Hg5S3Se2 (C2), (100) surface, 4.7 Å film by PET-OMat-S (machine-learned potential) => surface energy σ 0.17 J m⁻²
Ir2In5 (001) (C2/c, No. 15), 3.8 Å slab by HSE06 => density of states within about 0.2 eV of the Fermi energy 0.486 states/eV per atom
gadolinium(III) oxide (Gd2O3) (Ia-3, No. 206), Er_Gd defect (site 2 of 2), 1 out of 16 by HSE06 => theoretical HOMO-LUMO energy gap ΔEHL 5.109 eV, net magnetic moment of the simulation cell (spin only) 108 μB, largest local spin magnetic moment μ_spin 6.844 μB
Ba2ScO4 (001) (I4/mmm, No. 139), 6.6 Å slab by LDA => density of states within about 0.2 eV of the Fermi energy 1.309 states/eV per atom
selenium monosulfide (SeS) (P2_12_12_1, No. 19), Cl_S defect (site 2 of 2), 1 out of 16 by LDA (remark: doubtful: it includes the strain energy of another functional's geometry) => substitution energy E_sub 0.31 eV
ScAlGe (100) (Cmcm, No. 63), 9.8 Å slab by mBEEF (remark: doubtful: it includes the strain energy of another functional's geometry) => surface energy σ 1.27 J m⁻²
YRu4P2 (001) (P4_2/mnm, No. 136), 7.5 Å slab by r²SCAN-L => density of states within about 0.2 eV of the Fermi energy 1.056 states/eV per atom
Mg4VN4 (P-43m, No. 215) by PBEsol => unit-cell edge length a 4.777 Å